{"compound": "monoclinic Li3LaAt6", "space_group": "No. 5", "system": "neutral La(Li) (site 2 of 3), 30-atom simulation cell, with respect to the elemental phases", "method": "HSE06", "remark": "doubtful: it includes the strain energy of another functional's geometry", "defect formation energy [eV]": 0.63}
{"compound": "tetragonal Ti8CN3", "space_group": "No. 115", "system": "S(N) (site 1 of 2), 1 out of 6", "method": "PBEsol", "substitutional energy [eV]": 2.39}